| Compound | System | Method | Remark | Result |
|---|---|---|---|---|
| a-In–Ga–Zn–O with cation ratio In:Ga:Zn = 2:1:3 | O atom (bonded to 1 In and 2 Zn; 3.71 Å from the defect) at interstitial H (charge -1; as a hydroxyl; nearest metals Zn at 2.4 Å, Ga at 2.4 Å, Zn at 2.4 Å, Zn at 2.7 Å and Ga at 3.1 Å) | DFT-r2SCAN | such values missed their lab check; a learned potential made the glass; it may ionize in a larger cell; metals trap two of the electrons, and in HSE06 such forms are almost never as stable as charge +1 | quadrupole coupling C_Q of ¹⁷O 5.26 MHz; field-gradient asymmetry η 0.58 |
| a-GaZnO (Ga:Zn = 2:1) | O atom (bonded to 2 Ga and 1 Zn; 3.40 Å from the defect) at interstitial H (charge +1; as a hydroxyl; nearest metals Ga at 2.3 Å, Ga at 2.5 Å, Ga at 2.5 Å, Ga at 2.7 Å and Zn at 2.8 Å) | DFT-r2SCAN | such values missed their lab check; a learned potential made the glass; includes a lasting rearrangement of the glass | quadrupole coupling C_Q of ¹⁷O 5.22 MHz; field-gradient asymmetry η 0.60 |
| amorphous In-Zn oxide (In:Zn = 1:5) | O atom (bonded to 2 In and 2 Zn; 3.00 Å from the defect) at an O vacancy holding one H (charge -1; as H on metal; the missing O was bonded to 2 In and 1 Zn; nearest metals In at 1.7 Å, Zn at 1.8 Å, In at 2.6 Å, Zn at 2.8 Å and In at 3.0 Å) | HSE06 on r2SCAN geometries | such values missed their lab check; a learned potential made the glass; it may ionize in a larger cell; metals trap two of the electrons, and in HSE06 such forms are almost never as stable as charge +1 | quadrupole coupling C_Q of ¹⁷O 2.28 MHz |
| amorphous In-Ga oxide (In:Ga = 1:2) | O atom (bonded to 3 In and 1 Ga; 3.69 Å from the defect) at interstitial H (charge +1; as a hydroxyl; nearest metals Ga at 2.3 Å, In at 2.4 Å, In at 2.6 Å, Ga at 2.7 Å and In at 2.9 Å) | HSE06 on r2SCAN geometries | such values missed their lab check; a learned potential made the glass | quadrupole coupling C_Q of ¹⁷O 1.42 MHz |
| amorphous Ga-Zn oxide (Ga:Zn = 1:1) | O atom (bonded to 2 Ga and 1 Zn; 2.86 Å from the defect) at an O vacancy holding one H (charge -1; as H on metal; the missing O was bonded to 2 Ga and 1 Zn; nearest metals Ga at 1.2 Å, Ga at 1.7 Å, Zn at 2.7 Å, Ga at 3.5 Å and Zn at 3.6 Å) | HSE06 on r2SCAN geometries | such values missed their lab check; a learned potential made the glass; metals trap two of the electrons | quadrupole coupling C_Q of ¹⁷O -4.36 MHz |
| a-In–Ga–Zn–O with cation ratio In:Ga:Zn = 3:2:1 | O atom (bonded to 3 In and 1 Ga; 2.75 Å from the defect) at an O vacancy holding two H (charge +2; as one H on metal and a hydroxyl; the missing O was bonded to 3 In and 1 Ga; nearest metals In at 2.1 Å, In at 2.2 Å, Ga at 2.4 Å, In at 2.4 Å and Ga at 3.7 Å) | DFT-r2SCAN | such values missed their lab check; a learned potential made the glass | quadrupole coupling C_Q of ¹⁷O -1.51 MHz; field-gradient asymmetry η 0.30 |
| a-In–Ga–Zn–O with cation ratio In:Ga:Zn = 1:1:2 | O atom (bonded to 1 In, 1 Ga and 1 Zn; 3.50 Å from the defect) at an O vacancy holding two H (charge +2; as one H on metal and a hydroxyl; the missing O was bonded to 2 In and 2 Zn; nearest metals Zn at 1.9 Å, In at 2.2 Å, In at 2.5 Å, Zn at 2.6 Å and Ga at 3.3 Å) | DFT-r2SCAN | such values missed their lab check; a learned potential made the glass | quadrupole coupling C_Q of ¹⁷O 5.33 MHz; field-gradient asymmetry η 0.46 |
| a-In–Ga–Zn–O with cation ratio In:Ga:Zn = 3:1:2 | O atom (bonded to 1 In, 1 Ga and 1 Zn; 3.02 Å from the defect) at an O vacancy holding one H (charge -1; as H on metal; the missing O was bonded to 3 In and 1 Ga; nearest metals In at 2.0 Å, Ga at 2.1 Å, In at 2.2 Å, In at 2.2 Å and Zn at 3.3 Å) | LAK on r2SCAN geometries | such values missed their lab check; a learned potential made the glass; it may ionize in a larger cell; metals trap two of the electrons, and in HSE06 such forms are almost never as stable as charge +1 | quadrupole coupling C_Q of ¹⁷O 4.50 MHz |
| a-InGaO (In:Ga = 1:5) | O atom (bonded to 3 Ga; 2.79 Å from the defect) at an O vacancy (charge +2; the missing O was bonded to 3 Ga; nearest metals Ga at 2.1 Å, Ga at 2.5 Å, Ga at 2.8 Å, Ga at 3.1 Å and Ga at 3.2 Å) | LAK on r2SCAN geometries | such values missed their lab check; a learned potential made the glass | quadrupole coupling C_Q of ¹⁷O 5.31 MHz |
| a-InZnO (In:Zn = 1:2) | O atom (bonded to 1 In and 3 Zn; 3.31 Å from the defect) at an O vacancy (charge +2; the missing O was bonded to 2 In and 2 Zn; nearest metals Zn at 2.1 Å, Zn at 2.3 Å, In at 2.4 Å, In at 2.4 Å and Zn at 2.8 Å) | HSE06 on r2SCAN geometries | such values missed their lab check; a learned potential made the glass; includes a lasting rearrangement of the glass | quadrupole coupling C_Q of ¹⁷O 3.65 MHz |
| amorphous In-Ga oxide (In:Ga = 1:1) | O atom (bonded to 2 In and 1 Ga at 1.83 to 2.11 Å), defect-free, quenched sample 8 | r2SCAN with semicore states | such values missed their lab check; a learned potential made the glass | quadrupole coupling C_Q of ¹⁷O 5.48 MHz |
| a-In–Ga–Zn–O with cation ratio In:Ga:Zn = 2:1:1 | O atom (bonded to 1 In, 1 Ga and 2 Zn at 1.85 to 2.18 Å), no defects, quench #8 | r2SCAN with semicore states | such values missed their lab check; a learned potential made the glass; the sign means little, as η is near 1 | quadrupole coupling C_Q of ¹⁷O 3.88 MHz |
| a-In–Ga–Zn–O with cation ratio In:Ga:Zn = 2:3:1 | O atom (bonded to 1 In and 2 Ga; 3.55 Å from the defect) at interstitial H (charge -1; as H on metal; nearest metals Ga at 1.7 Å, In at 2.2 Å, Ga at 2.8 Å, Zn at 2.9 Å and In at 3.0 Å) | LAK on r2SCAN geometries | such values missed their lab check; a learned potential made the glass; usually not the lowest form at this charge; includes a lasting rearrangement of the glass | quadrupole coupling C_Q of ¹⁷O 3.35 MHz |
| a-In–Ga–Zn–O with cation ratio In:Ga:Zn = 1:4:1 | O atom (bonded to 1 In, 1 Ga and 1 Zn; 2.62 Å from the defect) at interstitial H (charge -1; as H on metal; nearest metals Ga at 1.6 Å, Zn at 1.8 Å, Ga at 2.8 Å, Ga at 2.9 Å and Ga at 3.0 Å) | LAK on r2SCAN geometries | such values missed their lab check; a learned potential made the glass; usually not the lowest form at this charge | quadrupole coupling C_Q of ¹⁷O 4.87 MHz |
| a-InGaO (In:Ga = 2:1) | O atom (bonded to 2 In and 1 Ga; 3.71 Å from the defect) at an O vacancy holding one H (charge -1; as H on metal; the missing O was bonded to 2 In and 1 Ga; nearest metals Ga at 1.9 Å, In at 2.2 Å, In at 2.3 Å, In at 3.0 Å and In at 3.6 Å) | LAK on r2SCAN geometries | such values missed their lab check; a learned potential made the glass; it may ionize in a larger cell; metals trap two of the electrons, and in HSE06 such forms are almost never as stable as charge +1; includes a lasting rearrangement of the glass | quadrupole coupling C_Q of ¹⁷O 4.17 MHz |
| a-GaZnO (Ga:Zn = 5:1) | O atom (bonded to 2 Ga and 1 Zn at 1.83 to 2.05 Å) (the higher in coupling of 2 such), no defects, quench #4 | r2SCAN with semicore states | such values missed their lab check; a learned potential made the glass | quadrupole coupling C_Q of ¹⁷O 5.22 MHz |